DD-PBE0 on HSE06 geometries predicts that the Si–Sb complex (Si_{i}–Sb_{Si}) in diamond cubic Si (space group #227) (charge 0, spin 1/2, about Cs symmetry, nucleus: Si with 4 Si at 2.33 to 2.40 Å, 3.21 Å from the atom with the most spin, mean of 2 alike) (remark: the isotropic part lacks core polarization) has a ²⁹Si Fermi contact term of -21.5 MHz and a ²⁹Si anisotropic hyperfine parameter b (with A∥ = a + 2b) of -1.05 MHz.